| Formula | Space group | System | Theory | Remark | Result |
|---|---|---|---|---|---|
| bare monoclinic ZrO2(001) | - | ordered monolayer of the amine C4H11N (R-NH2 → RNH2*, R = butyl) | rev-vdW-DF2 | this kind of calculation missed its lab check; at one density or more, includes a rearrangement of the surface | packing density with the lowest energy per molecule (out of 2.48 and 3.73) 2.48 molecules/nm² |
| ruthenium monosilicide (RuSi) | Pm$\bar{3}$m, cubic | interstitial rhenium (Re$_\text{i}$) diffusion | r2SCAN | - | Bader charge of Re (at the transition state) -0.92 e; magnetic moment of Re (at the transition state) 0 μB; relaxation volume (at the transition state) 31.5 Å³; shortest Re-Si distance (at the transition state) 2.19 Å; shortest Re-Ru distance (at the transition state) 2.26 Å |